First-principles data

## HfSnO4 [Pmmm]
r2SCAN+rVV10 results
crystallographic density D_x: 8.15 g/cc
ΔE vs. competing phases: 31 meV atom⁻¹
cohesive energy: 6.47 eV atom⁻¹

## PdPtCu [P-3m1], (01-12) surface
r²SCAN results
E_surf: 1.6 J/m2

## W Σ5(310) grain boundary with two C atoms
PBE results
grain-boundary energy γ_GB: -0.422 J/m2
embrittlement energy: 0.481 eV per solute
GB expansion δz: 0.426 Å

## geikielite (MgTiO3) [R-3]
r²SCAN results
Wulff-averaged surface energy: 1.28 J/m2
percentage area of the main crystallographic form in the equilibrium habit: 40 %
Wulff shape flatness: 1.28
elongation of the crystal's equilibrium form: 1
Wulff crystal sphericity: 0.94
E_form (5 nm NP): -3.136 eV atom⁻¹